At the PBEsol level, the (010) surface of Sn2SiGe3 (Cm) (8.4 Å film, hydrogen-capped) shows a surface energy referenced to the bulk and molecular H$_2$ of 0.355 J/m².
At the PBE level, an Al$_{\mathrm{Zn}}$ center (site 5 of 5) in Zn$_5$Mg$_2$O$_7$ (No. 160) (1/15 substitution) shows an energy of substitution of -2.69 eV.
According to PBEsol, a neutral V$_{\mathrm{Al}}$ center in AlCo$_2$Nb (No. 123) (32-atom simulation cell, with respect to the elemental phases) has a defect formation enthalpy ΔH$_f$ of 4.00 eV.
According to LDA, a neutral F$_{\mathrm{i}}$ center in alpha-quartz GeO$_2$ (cell size N$_{atoms}$ = 27) has a total spin moment per cell of 1 Bohr magnetons and a largest on-site spin moment of 0.525 Bohr magnetons.
According to PBEsol, a neutral Si$_{\mathrm{Co}}$ center in CoIrSi$_2$ (No. 4) (32-atom simulation cell, with respect to the elemental phases) has a defect formation enthalpy ΔH$_f$ of 3.59 eV.
At the PBE level, a S$_{\mathrm{N}}$ center (next to 4 Mo and 2 Nb) in MoNbN$_2$ (No. 44) (with 25% sulfur) shows a density of states N(E) averaged over approximately E$_F$ ± 0.4 eV of 0.306 states/eV per atom.
According to r2SCAN, δ-Pd2Al3 (P-3m1) has a density of states N(E) averaged over approximately E$_F$ ± 0.2 eV of 0.219 states/eV per atom.
According to PBE, the (010) surface plane of GaInAs$_2$ (No. 8) (t$_{film}$ = 6.3 Å) has an electron affinity (EA) of 4.50 eV.
At the PET-OMAD-S (machine-learned potential) level, a Mo$_{\mathrm{Ti}}$ center in α-Ti (biaxial ε$_∥$ = +1.6% on (0001), doping level 1/36) shows an energy of substitution of 0.49 eV.
At the PBE level, the (11$\bar{2}$0) surface plane of IrRu (No. 187) (t$_{film}$ = 6.8 Å) shows a density of states N(E) averaged over approximately E$_F$ ± 0.2 eV of 1.472 states/eV per atom.
According to MACE-MPA-0 (machine-learned potential), the (101) surface plane of Mo$_5$Ti (No. 123) (t$_{film}$ = 9.0 Å) has an E$_{surf}$ of 3.06 J/m².
At the PBEsol level, a neutral V$_{\mathrm{Ge}}$ center (site 4 of 5) in SiGe$_5$N$_8$ (No. 6) (cell size N$_{atoms}$ = 28) (remark: doubtful) shows a largest on-site spin moment of 0.620 Bohr magnetons.
At the PBEsol level, a neutral Vac$_{\mathrm{V}}$ center in SnVO$_4$ (No. 65) (cell size N$_{atoms}$ = 24) shows a spin polarization near the Fermi level of -8.20 % and a total spin moment per cell of 0.156 Bohr magnetons.
According to RPBE, the (110) surface plane of zinc-blende SnGe (4.4 Å layer with hydrogen surface passivation) has an electron affinity (EA) of 3.21 eV.
According to rev-vdW-DF2, In$_2$S$_2$Te (No. 5) has a formation energy of -0.47 eV per atom.
At the LDA level, a 2D slab of 3R-MoS$_2$ (No. 160) (number of layers: 2) shows a cleavage energy of 0.28 J/m².
At the PBE level, Al$_3$GaO$_6$ (No. 6) (remark: doubtful: it includes the strain energy of another functional's geometry) shows a formation energy of -2.57 eV per atom.
According to rev-vdW-DF2, a 2D slab of WNbS$_2$Te$_2$ (No. 8) (1 monolayer) (remark: doubtful) has a work function Φ of 5.00 eV.
At the MACE-MPA-0 (machine-learned potential) level, a 2D slab of SnSb$_2$Te$_4$ (No. 166) (1 monolayer) (remark: doubtful: it includes the strain energy of another functional's geometry) shows a formation energy of -0.20 eV per atom.
At the revPBE level, the (001) surface of TlI (Fm-3m) (14.2 Å film) shows a calculated energy gap of 2.75 eV. When bulk TlI (Cmcm) is measured, the band gap is 2.8 eV.
According to PBE, the (10-10) surface of wurtzite CdTe (P63mc) (12.1 Å film) has an electron affinity (EA) of 4.12 eV. In the lab, CdTe (cubic, F-43m) shows an electron affinity of 4.28 eV.
At the PBEsol level, the (110) surface plane of TiHfGe$_2$Si$_2$ (No. 22) (t$_{film}$ = 6.5 Å) shows a work function Φ of 4.63 eV.
According to MACE-MPA-0 (machine-learned potential), a 2D slab of Sc$_3$BiSe$_2$Te$_3$S has a formation energy of -1.19 eV per atom.
At the vdW-DF-cx level, a 2D slab of hexagonal MoTe$_2$ (number of layers: 3) shows a cleavage energy of 0.40 J/m².